When the reaction Ta-O + H2O → Ta-OH + H-O of one molecule with one Ta-O bond in Ta2O5 in non-crystalline form (prior to exposure to the molecule, single site chosen for low TS energy: bond length 2.06 Å, attacked Ta bound to 5 O, leaving O bound to 2 Ta at 139° to the bond) is calculated with r²SCAN+rVV10 (remark: a learned potential made the glass), the Bader charge of the attacked Ta is 2.92 e and the Bader charge of the leaving O is -1.13 e.